According to r²SCAN+rVV10, isopropoxodimethylaluminium adsorbed on a full inhibitor layer of bis(dimethylamino)dimethylsilane (bound by SiMe2(NMe2)2 + H* → SiC4H12N* + C2H7N; 2.1 per nm²) on OH-terminated amorphous SiO2 (4.1 OH nm⁻²) (surface cell area 1.45 nm²) (remark: one patch of a glass that a learned potential made; the slab has a lower form) has a shortest Al–N distance between the molecule and an inhibitor (Al in the molecule, N in the inhibitor) of 2.04 Å, a z-position of the precursor Al relative to the top heavy atom of the undisturbed layer of 1.7 Å and a net Bader charge of the adsorbed molecule of 0.00 e.
According to r²SCAN+rVV10, trimethylaluminium adsorbed on a full inhibitor layer of (dimethylamino)trimethylsilane (bound by SiMe3(NMe2) → SiC5H14N* + ½ H2; 1.9 per nm²) on clean Ru(0001) surface (surface cell area 1.57 nm²) (remark: the inhibitors move aside, over an unknown barrier) has a shortest Al–N distance between the molecule and an inhibitor (Al in the molecule, N in the inhibitor) of 2.10 Å, a z-position of the precursor Al relative to the top heavy atom of the undisturbed layer of 1.3 Å and a net Bader charge of the adsorbed molecule of 0.00 e.
At the r²SCAN+rVV10 level, triethylaluminium adsorbed on a full inhibitor layer of aniline (bound by aniline → C6H6N* + ½ H2; 2.0 per nm²) on clean W(110) surface (surface cell area 1.48 nm²) (remark: the inhibitors move aside, over an unknown barrier) shows a shortest Al–N distance between the molecule and an inhibitor (Al in the molecule, N in the inhibitor) of 2.00 Å, a z-position of the precursor Al relative to the top heavy atom of the undisturbed layer of 1.3 Å and a net Bader charge of the adsorbed molecule of -0.01 e.